Task: estimate the ωB97M-V//ωB97X-D3(BJ) result for the oxidative addition reaction Mo(C6H6)(CO)2 + CH4 → MoH(C6H6)(CH3)(CO)2 in the gas phase (remark: this method missed its lab check on transition metals' reaction enthalpies; the path may end in a higher isomer of the product).
Answer: reaction enthalpy ΔH_r (298 K) -16.0 kJ mol⁻¹, reaction Gibbs energy Δ_rG at 100 °C and 1 bar 35.2 kJ mol⁻¹, reaction Gibbs energy Δ_rG at 200 °C and 1 bar 48.8 kJ mol⁻¹, reaction Gibbs energy Δ_rG at 300 °C and 1 bar 62.1 kJ mol⁻¹ and reaction Gibbs energy Δ_rG at 400 °C and 1 bar 75.2 kJ mol⁻¹